Computed values

[DFT-r2SCAN] (010) ScZr5Rh6 surface in No. 65, film thickness 13.8 Å: density of electronic states g(E) within roughly 0.2 eV on either side of the Fermi level = 0.610 states/eV per atom
[DFT-r2SCAN] Sr4In2N in No. 141, Ca at the Sr position (CaSr) (13-fold site), site fraction 1/16: cell length a = 5.238 angstrom, length of lattice vector c = 30.37 angstrom, avg. dopant–NN distance = 2.330 angstrom, relative change in volume per atom = -1.021 %